Calculated properties

crystal; space group; system; functional; remark; result
Mn5Ge3 (10-10); P6_3/mcm; Ge-terminated, with Mn beneath; DFT (r2SCAN); -; tensile surface stress averaged over directions 0.8 N/m
1:2 ordered perovskite barium cobalt niobate (10-11); -; terminated by half a plane of CoO2, with BaO beneath, from the bulk band edges; hybrid DFT (HSE06); -; electron affinity 2.23 eV
CdIn4P4Se; R3m; missing P atom, site 3a at 0 0 0.05; r2SCAN+rVV10 with HSE06 band edges; further charges may be stable; emission width at 300 K (electron capture at charge +3) 0.36 eV
barium calcium tungstate (110); I4/m; terminated by half a plane of Ba, with O beneath, from the bulk band edges; hybrid DFT (HSE06); -; electron affinity 0.57 eV
2H-silicon carbide; P6_3mc; B-on-Si substitution, in the growth that favours it most; r2SCAN with HSE06 band edges; -; "formation energy with Fermi level at valence band top (charge 0) 2.73 eV; formation energy with Fermi level at valence band top (charge -1) 2.89 eV"
Ca2CuZn2P3 (0001); P6_3/mmc; Zn-terminated, with P beneath, from the bulk band edges; hybrid DFT (HSE06); -; ionization energy 4.00 eV
gallium nitride; -; Zn-on-Ga substitution complexed with a missing Ga atom; hybrid DFT (HSE06); Zn_Ga–v_Ga can rearrange into a lower defect; "binding energy (positive if they attract) (Zn_Ga(-1) + v_Ga(0) → Zn_Ga–v_Ga(-1)) 0.09 eV; binding energy (positive if they attract) (Zn_Ga(-1) + v_Ga(-1) → Zn_Ga–v_Ga(-2)) -0.16 eV; binding energy (positive if they attract) (Zn_Ga(-1) + v_Ga(-2) → Zn_Ga–v_Ga(-3)) -0.53 eV"
orthorhombic perovskite strontium zirconate; Pnma; Zr-on-Sr antisite; DD-RSH-CAM; further charges may be stable; "transition level above valence band (+2/+1) 5.77 eV; transition level below conduction band (+2/+1) 0.82 eV; transition level above valence band (+1/0) 5.91 eV; transition level below conduction band (+1/0) 0.69 eV"
silver thioarsenate (010); Pmn2_1; terminated by 2 S, with 2 Ag beneath, from the bulk band edges; hybrid DFT (HSE06); -; ionization energy 6.24 eV
Ba2MgMoO6; Fm-3m; -; r2SCAN with HSE06 band edges; only lower bounds; "p type limit above valence band 1.54 eV; n type limit below conduction band -0.77 eV"
chalcopyrite cadmium germanium phosphide; -; Mn-on-Ge substitution; hybrid DFT (HSE06); -; "transition level above valence band (0/-1) 0.39 eV; transition level below conduction band (0/-1) 1.28 eV; transition level above valence band (-1/-2) 0.88 eV; transition level below conduction band (-1/-2) 0.79 eV"
corundum alumina; -; Be diffusing interstitially, q = +2; CCSD(T) embedded in RPA+; this method missed its lab check; migration barrier (in all three dimensions) 1.86 eV